We ran r2SCAN on Pt3Sn2 (space group Pnma, no. 62) and found that its density of states within about 0.4 eV of the Fermi level is 0.348 states/eV per atom.
We ran LDA on the (1 1 0) MgRh2Si surface (space group Fm-3m, no. 225) (film thickness 10.5 Å) (remark: doubtful: it includes the strain energy of another functional's geometry) and found that its surface energy is 1.66 J/m².
When the (1 0 0) TiIr2Ga surface (space group I4/mmm, no. 139) (film thickness 6.1 Å) is calculated with PBEsol, the surface energy is 2.71 J/m².
We ran r2SCAN on the (1 1 0) ZrPtCuAl surface (space group F-43m, no. 216) (film thickness 8.9 Å) and found that its density of states within about 0.2 eV of the Fermi level is 0.454 states/eV per atom.
When the (10-10) Zr3RhCo2Ga3 surface (space group P-62m, no. 189) (film thickness 12.0 Å) is calculated with r2SCAN, the density of states within about 0.2 eV of the Fermi level is 0.714 states/eV per atom.
When a (001)-oriented film of manganese dioxide (~10 Å thick, outermost O replaced by Se) is calculated with HSEsol, the largest spin moment on one atom is 3.236 μB.
When the (11-20) surface of Ga3AlPAs3 (space group P3m1) (5.9 Å film) is calculated with HSE06, the electron affinity is 4.31 eV.
When tellurium substituting for sulfur (TeS) in famatinite Cu3SbS4 (1 out of 16) is calculated with r2SCAN+SOC, the density of states within about 0.4 eV of the Fermi level is 0.273 states/eV per atom.
When the (100) surface of Al6AsSb5 (space group C2) (19.3 Å film) is calculated with HSE12, the electron affinity is 4.03 eV.
We ran r2SCAN on a neutral missing cobalt atom (VCo) in MnCoGe (space group P31m, no. 157) (27-atom cell, chemical potentials of the pure elements) (remark: doubtful: it relaxed to a cell whose proportions differ from the given one's by over 8%) and found that its defect formation energy is 0.62 eV.
When the (0 1 0) FeBi2HfO6 surface (space group P21/c, no. 14) (film thickness 6.0 Å) is calculated with r2SCAN+rVV10, the electron affinity is 3.50 eV.
We ran r2SCAN on tin substituting for indium (SnIn) in Ti2InN MAX phase (1 out of 8) and found that its substitution energy is 0.11 eV.
When the (100) surface of HfNiGe2 (space group P4/nmm) (7.6 Å film) is calculated with PBEsol, the density of states within about 0.2 eV of the Fermi level is 0.649 states/eV per atom.
When lead substituting for antimony (PbSb) in Zr5FeSb3 (space group P63/mcm, no. 193) (1 out of 12) is calculated with PET-OMat-S (machine-learned potential), the substitution energy is 1.00 eV.
We ran r2SCAN on a neutral Cl vacancy in KVCl6 (space group F-43m) (32-atom cell) and found that its mean outward shift of the defect site's first shell of neighbours is 0.321 Å and its largest shift of a host atom is 0.321 Å.
We ran LDA on the (0 1 0) TiPt2 surface (space group Immm, no. 71) (film thickness 9.4 Å) (remark: doubtful: it includes the strain energy of another functional's geometry) and found that its surface energy is 3.16 J/m².
When Ni2AlP (space group P21/c, no. 14) is calculated with r2SCAN+rVV10, the density of states within about 0.4 eV of the Fermi level is 0.303 states/eV per atom.
We ran HSE06 on the (1 1 0) TaMn2Ge surface (space group Fm-3m, no. 225) (film thickness 8.3 Å) and found that its density of states within about 0.2 eV of the Fermi level is 0.296 states/eV per atom, its spin polarisation near the Fermi level is -22.18 % and its largest spin moment on one atom is 4.020 μB.
When gold substituting for magnesium (AuMg) (next to 4 Ag and 2 Mg) in Sr2Mg3Ag2 (space group C2/m, no. 12) (1 out of 12) is calculated with HSE06 (remark: doubtful: it includes the strain energy of another functional's geometry), the substitution energy is -0.63 eV.
When Se substituting for Br (site 2 of 2) in Cs5HBr4 (space group Fmmm) (1 in 12) is calculated with DD-r2SCANH (remark: doubtful: the cells may differ in a second way, such as a distortion that only some of them made, so their differences needn't come from the stated change), the theoretical widest gap near the Fermi level is 2.395 eV.
We ran r2SCAN on YbAuIn2 (space group Cmcm, no. 63) and found that its density of states within about 0.2 eV of the Fermi level is 0.310 states/eV per atom.
We ran DSH on zinc incorporated on the boron sublattice (site 2 of 2) in BS2 (boron disulfide) (space group P21/c) (1 in every 8 substituted) and found that its theoretical widest gap near the Fermi level is 2.251 eV, its theoretical gap between filled and empty levels is 1.460 eV, its net spin moment of the cell is 1 μB and its largest spin moment on one atom is 0.312 μB.
We ran optB88-vdW on a 2D sheet of SnPt3S4Se4 (space group Cm, no. 8) (2 ML) and found that its theoretical band gap is 0.74 eV.
We ran DD-RSH-CAM on a neutral Cu vacancy in BaCu2GeS4 (space group P3121) (24-atom cell) and found that its theoretical gap between filled and empty levels is 0.000 eV.
We ran HSE06 on the (0 0 1) In2ZrCl6 surface (space group C2/m, no. 12) (film thickness 22.9 Å) (remark: doubtful: the cell may not be fully relaxed) and found that its theoretical smallest direct gap is 3.692 eV.
When the (1 0 1) Sr2Ag surface (space group I4/mcm, no. 140) (film thickness 10.5 Å) is calculated with HSE12s (remark: doubtful: it includes the strain energy of another functional's geometry), the surface energy is 0.41 J/m².
We ran PBEsol on the (1 1 0) neptunium dioxide surface (space group Fm-3m, no. 225) (film thickness 3.8 Å) and found that its mean distance to the nearest neighbour is 2.123 Å, its distance between the film's outermost nuclei is 1.897 Å and its shortest distance between two atoms is 2.123 Å.
We ran rev-vdW-DF2 on rhenium substituting for molybdenum (ReMo) (site 3 of 4) in Nb3Mo13 (space group Pm-3m, no. 221) (1 out of 26) (remark: doubtful: it includes the strain energy of another functional's geometry) and found that its substitution energy is 0.00 eV.
We ran HSE06 on InAl3As3Bi (space group Cm) and found that its volume is 26.3 Å³ per atom.
When a neutral missing tellurium atom (VTe) (site 1 of 4) in MgCd6Se3Te4 (space group R3m, no. 160) (42-atom cell, chemical potentials of the pure elements) is calculated with r2SCAN+D4, the defect formation energy is 2.76 eV.
We ran LDA on the (1 1 0) Cs2Ga2As2O surface (space group C2/m, no. 12) (film thickness 3.8 Å) (remark: doubtful: it includes the strain energy of another functional's geometry) and found that its surface energy is 0.39 J/m².
When Pb4Cd2Se5Te (space group P-3m1, no. 164) is calculated with HSE06, the theoretical smallest direct gap is 0.897 eV.